According to PET-OMat-S (machine-learned potential), an atomically thin sheet of Hf$_2$SeS$_3$ has a mean in-plane Young's modulus of the sheet of 70.55 N/m.

According to PBEsol, a (1 0 1)-oriented surface of Th$_2$Al (I4/mcm, no. 140) (4.5 Å thin film) has a density of states within about 0.2 eV of the Fermi level of 1.657 states/eV per atom.

At the PBEsol level, Re$_3$MoO$_{12}$ (P4/mmm, no. 123) shows a volume of 13 Å³ per atom.

According to PET-OMat-S (machine-learned potential), the (100) surface of Cd2Hg2ZnS5 (Imm2) (6.1 Å film) has a surface energy of 0.3 J/m².